Calculated properties

When Co in P63/mmc (in tension along [2-1-10], other stresses relaxed) is calculated with r2SCAN (remark: the same calculation in PBEsol missed its lab check; the functionals may not fail in the same way; this functional wrongly puts hcp cobalt above fcc, which may make its peak early; the crystal gives way abruptly), the ideal tensile strength σ$_{ideal}$ at the first Cauchy stress maximum is 3.34 GPa.
When BeSe in F$\bar{4}$3m, no. 216 (in tension along [111], other stresses relaxed) is calculated with HSE06 on r2SCAN geometries (remark: the same calculation in r2SCAN missed its lab check), the estimated ideal tensile strength σ$_{ideal}$ at the r2SCAN peak-stress strain is 13.2 GPa.
When GaSb in F$\bar{4}$3m, no. 216 (in tension along [210], other stresses relaxed) is calculated with RPBE (remark: the same calculation in r2SCAN missed its lab check), the ideal tensile strength σ$_{ideal}$ at the first Cauchy stress maximum is 8.09 GPa.
We ran r2SCAN on the Σ3 (22-1)/(001)[1-10] asymmetric tilt grain boundary in fcc Cu (pulled along its normal at 0 K with the lateral lattice held, 42-site bicrystal 2.5 Å across at its narrowest with boundaries 13 Å apart, 450 eV cutoff) (remark: not checked against measurements; usually a few % past an instability) and found that its highest normal stress reached in ideal tensile deformation is 21.4 GPa.
We ran PBEsol on Y$_{2}$O$_{3}$ in Ia$\bar{3}$, no. 206 (bixbyite-type structure, in tension along [110], other stresses relaxed) (remark: the same calculation in r2SCAN missed its lab check) and found that its ideal tensile strength σ$_{ideal}$ at the first Cauchy stress maximum is 18.6 GPa.
We ran PBEsol on ordered Nb-for-W substitution (1 per 16 W sites) in W in Im$\bar{3}$m, no. 229 (neutral W15Nb cell of symmetry Pm-3m, in tension along [100], other stresses relaxed) (remark: not checked against measurements; earlier instabilities weren't tested) and found that its ideal tensile strength σ$_{ideal}$ at the first Cauchy stress maximum is 30.2 GPa and its critical engineering strain ε$_{c}$ at peak tensile stress is 15 %.
We ran r2SCAN on TaN in P$\bar{6}$2m, no. 189 (ε-phase structure, in tension along [10-10], other stresses relaxed) (remark: this method missed its lab check) and found that its ideal tensile strength σ$_{ideal}$ at the first Cauchy stress maximum is 52.1 GPa and its ideal strength normalized by Young's modulus is 0.113.
When BAs in F$\bar{4}$3m, no. 216 (under a constant hydrostatic pressure of 8 GPa, in tension along [100], other stresses relaxed, stress and strain counted from the hydrostatic state) is calculated with RPBE (remark: not checked against measurements), the ideal tensile strength σ$_{ideal}$ at the first Cauchy stress maximum is 55.7 GPa and the critical engineering strain ε$_{c}$ at peak tensile stress is 30 %.
When perfect face-centred cubic Ag (pulled normal to (111) at 0 K with the lateral lattice held and no shear, in its smallest cell, which allows no slip) is calculated with PBEsol (remark: not checked against measurements), the highest normal stress reached in ideal tensile deformation is 15.4 GPa.
When WC in P$\bar{6}$m2, no. 187 (WC-type structure, under a constant hydrostatic tension of 2 GPa, in tension along [2-1-10], other stresses relaxed, stress and strain counted from the hydrostatic state) is calculated with r2SCAN (remark: not checked against measurements), the ideal tensile strength σ$_{ideal}$ at the first Cauchy stress maximum is 67.9 GPa and the critical engineering strain ε$_{c}$ at peak tensile stress is 25 %.
When RuO2 in P42/mnm (rutile-type structure, in tension along [001], other stresses relaxed) is calculated with RPBE (remark: the same calculation in r2SCAN missed its lab check; in r2SCAN an instability sets in before the peak), the ideal tensile strength σ$_{ideal}$ at the first Cauchy stress maximum is 45.8 GPa.
We ran r2SCAN on MgF$_{2}$ in P4$_{2}$/mnm, no. 136 (rutile-type structure, in tension along [100], other stresses relaxed) (remark: this method missed its lab check) and found that its ideal tensile strength σ$_{ideal}$ at the first Cauchy stress maximum is 16.9 GPa and its ideal strength normalized by Young's modulus is 0.216.
We ran RPBE on InN in P6$_{3}$mc, no. 186 (wurtzite structure, in tension along [0001], other stresses relaxed) (remark: the same calculation in r2SCAN missed its lab check) and found that its ideal tensile strength σ$_{ideal}$ at the first Cauchy stress maximum is 18.2 GPa.
We ran PBEsol on ordered Pb-for-Mo substitution (1 per 16 Mo sites) in Mo in Im$\bar{3}$m, no. 229 (neutral Mo15Pb cell of symmetry Pm-3m, in tension along [100], other stresses relaxed) (remark: not checked against measurements; earlier instabilities weren't tested) and found that its ideal tensile strength σ$_{ideal}$ at the first Cauchy stress maximum is 20.8 GPa, its critical engineering strain ε$_{c}$ at peak tensile stress is 12.5 % and its solute-induced relative change in the host's ideal strength in tension is -30.9 %.
We ran RPBE on Ni$_{2}$Al$_{3}$ in P$\bar{3}$m1, no. 164 (D513 structure, in tension along [10-10], other stresses relaxed) (remark: the same calculation in r2SCAN missed its lab check) and found that its ideal tensile strength σ$_{ideal}$ at the first Cauchy stress maximum is 16.6 GPa.
We ran PBEsol on InAs in F$\bar{4}$3m, no. 216 (under a constant hydrostatic pressure of 4 GPa, in tension along [111], other stresses relaxed, stress and strain counted from the hydrostatic state) (remark: not checked against measurements) and found that its ideal tensile strength σ$_{ideal}$ at the first Cauchy stress maximum is 15.1 GPa and its critical engineering strain ε$_{c}$ at peak tensile stress is 22.5 %.